| Compound | Symmetry | Theory | Remark | Magnetic moment per atom [μB/atom] |
|---|---|---|---|---|
| Al$_{16}$Hf$_{6}$Rh$_{7}$ | No. 225 | DFT-r2SCAN | - | 0.00 |
| Lu6Ni2Sn | Immm | DFT-r2SCAN | - | 0.00 |
| In$_{4}$Ni$_{4}$Sr$_{3}$ | No. 217 | DFT-r2SCAN | - | 0.00 |
| Ag$_{2}$Cu$_{2}$O$_{3}$ | No. 141 | DFT-r2SCAN | - | 0.00 |
| Se$_{6}$Sn$_{5}$ | No. 12 | DFT-r2SCAN | - | 0.00 |
| Ba$_{2}$ClP | No. 166 | DFT-r2SCAN | - | 0.00 |
| brownmillerite-type In$_{2}$O$_{5}$Sr$_{2}$ | - | r2SCANh | - | 0.00 |
| CuC$_{6}$N$_{2}$H$_{16}$Br$_{4}$ | No. 2 | r2SCAN+rVV10 | the magnetic order is undecided | 0.00 |
| Pd$_{2}$ScSn$_{2}$ | No. 59 | DFT-r2SCAN | - | 0.00 |
| O$_{4}$TiV | No. 20 | r2SCANh | - | 0.17 |
| Ca$_{4}$MnO$_{5}$ | No. 12 | DFT-HSE06 | - | 0.00 |
| AgLaO$_{7}$Ta$_{2}$ | No. 119 | DFT-r2SCAN | - | 0.00 |